## Ni3N (space group P6322)
HSE06 results
calculated band gap: 0.0 eV

## Ge1 Pb6 Sn5 (space group P3m1, No. 156)
r2SCAN+rVV10 results
calculated band gap: 0.0 eV

## La1 Sb2 Se2 Y3 (space group Pm, No. 6)
HSE06 results
calculated band gap: 0.0 eV

## Mg6 S1 Se2 Te3 (space group Pm, No. 6)
rVV10 results
calculated band gap: 1.8 eV

## Ba1 K1 Na1 Sn1 (space group F-43m, No. 216)
HSE06 results
calculated band gap: 1.1 eV

## WTi5C3N3 (space group P4mm)
HSE06 results
calculated band gap: 0.0 eV

## Bi1 Br2 P1 Te2 (space group Pm, No. 6)
rVV10 results
calculated band gap: 0.5 eV

## Al2 In3 N5 (space group Imm2, No. 44)
evGW@r2SCAN results
calculated band gap: 1.8 eV
expt.: Al0.40In0.60N (alloy, P63mc): optical gap = 2.3 eV (film, 298 K, apparent gap, high residual carrier concentration, optical transmittance)

## F4 Gd3 O4 Y1 (space group Cm, No. 8)
HSE06 results
calculated band gap: 6.3 eV

## Mg4 O8 Si1 Sn1 (space group F-43m, No. 216)
PBEsol results
calculated band gap: 3.1 eV

## Sn3S3Se2Te (space group P3m1)
HSEsol+SOC results
calculated band gap: 0.0 eV

## Li2 Na1 O9 Ta3 (space group P-3m1, No. 164)
HSE06 results
calculated band gap: 3.7 eV

## Pt3Au6ZnHg2 (space group Cmm2)
HSEsol results
calculated band gap: 0.0 eV

## Al2 Cu1 Li1 S4 (space group I-4, No. 82)
evGW@r2SCAN results
calculated band gap: 4.0 eV

## Al1 Nb1 O6 Pb2 (space group Pmm2, No. 25)
LDA results
calculated band gap: 1.9 eV

## As1 F6 Ni1 Rb1 (space group P3, No. 143)
LDA results
calculated band gap: 1.1 eV

## C1 Mo1 V1 (space group I-42d, No. 122)
optB88-vdW results
calculated band gap: 0.0 eV
expt.: C1 Mo1 V1 (hexagonal): band gap = 0 eV (a metal, no gap)

## Cd3 Hg1 Mn2 Te6 (space group P3m1, No. 156), on the lattice of Cd3HgZn2Te6
GW (G0W0@r2SCAN) results
calculated band gap: 1.2 eV

## Cd1 Mg2 O4 Zn1 (space group R3m, No. 160), +3% uniaxial strain along [0001], other dimensions held
LDA (VWN) results
calculated band gap: 1.3 eV

## As1 P1 Rh3 (space group I2_12_12_1, No. 24), +0.8% biaxial strain in the (100) plane
BEEF-vdW results
calculated band gap: 0.0 eV

## Ga1 Mn3 N1 (space group Pm-3m, No. 221)
r2SCAN+rVV10 results
calculated band gap: 0.0 eV

## Ag1 Co4 Nb1 (space group F-43m, No. 216), on the lattice of NbAgCu4
HSE06 results
calculated band gap: 0.0 eV

## Mg1 Ni3 Sc4 (space group Im-3m, No. 229)
TPSS results
calculated band gap: 0.0 eV

## Ti2PdPtZn2In2 (space group P-4m2)
HISS results
calculated band gap: 0.0 eV

## O4 Pb1 Si1 (space group P2/c, No. 13), on the lattice of SnSiO4
HSE06 results
calculated band gap: 3.0 eV

## NbPtAl2 (space group P4/mmm), +1.5% uniaxial strain along [001]
HISS results
calculated band gap: 0.0 eV

## SrYCd4 (space group I-4m2)
HSE06 results
calculated band gap: 0.0 eV

## B1 Ga5 In1 P7 (space group R3m, No. 160)
PBEsol results
calculated band gap: 0.0 eV

## Lu1 Na1 O2 (space group I4_1/amd, No. 141)
HSE06 results
calculated band gap: 5.7 eV

## Cd1 In4 S1 Sb4 (space group R3m, No. 160)
PBEsol results
calculated band gap: 0.0 eV

## Ag2 Mn1 S4 Sb1 (space group I-42m, No. 121)
PBEsol+DMFT results
calculated band gap: 0.0 eV

## Hg2SeTe (space group Pmc21), on the lattice of Cd2SeTe
PBEsol results
calculated band gap: 0.0 eV